First-principles data

slab model of the tetragonal HfO2 (112) surface (P42/nmc, free-standing, 8 cation layers), indexed in a 3.6 × 3.6 × 5.2 Å basis, double-sided NH3 adsorption, 1 per side per 36 Å² cell / one-shot HSE06 on r2SCAN+rVV10 orbitals and geometries (remark: not checked against measurements; the bare film is only metastable; it may have no barrier to the lower form; only metastable) / binding energy per adsorbed NH3 relative to the pristine film (negative for favorable binding) -1.857 eV
vacuum-separated ZrO2 (001) slab containing 6 cation planes and constructed from the non-centrosymmetric orthorhombic structure (space group Pca2_1), polar axis [001], adsorbates: F⁻ (positive face) and H⁺ (negative face), 1 each per 27 Å² / r2SCAN on r2SCAN+rVV10 geometries (remark: not checked against measurements; rough, as the bare film leaves this phase) / total-energy change per pair of compensating surface charges, relative to the bare film, with HF consumed (negative if favored) -0.990 eV
Pbcn Hf0.5Zr0.5O2 (111) slab in vacuum (5 cation layers), indexed with a = 4.9 Å, b = 5.7 Å, c = 5.2 Å, alternating Hf/Zr layers, coverage of 4 H2O per 48 Å² surface cell on each side / one-shot HSE06 on r2SCAN+rVV10 orbitals and geometries (remark: the same calculation in r2SCAN+rVV10 missed its lab check; the bare film is only metastable) / binding energy per adsorbed H2O relative to the pristine film (negative for favorable binding) -1.148 eV